Simulation summary

r2SCAN+rVV10 predicts that an isolated slab with 3 metal-atom layers built from bulk ferroelectric Pca21 HfO₂ in the (001) orientation (polar axis c, with 1 × (OH⁻ added on the positive face and H⁺ added on the negative face) per 26 Å² cell) (remark: not checked against measurements) has a bulk-normalized polar displacement at the slab center (component along the bulk polarization) of 113 %, an in-plane polar displacement of cations relative to anions at the film centre (magnitude) of 0.025 Å and a surface-normal component of the polar displacement at mid-thickness (cations vs. anions, toward the positive face) of 0.326 Å.

r2SCAN+rVV10 gives an isolated slab with 6 metal-atom layers built from bulk ferroelectric Pca21 ZrO₂ in the (010) orientation (polar axis c, at +3% biaxial strain, bare) (remark: not checked against measurements; it may have no barrier to the lower form; only metastable) a bulk-normalized polar displacement at the slab center (component along the bulk polarization) of 130 %, an in-plane polar displacement of cations relative to anions at the film centre (magnitude) of 0.326 Å and an unsigned cation–anion polar displacement along the film normal at mid-thickness of 0.000 Å.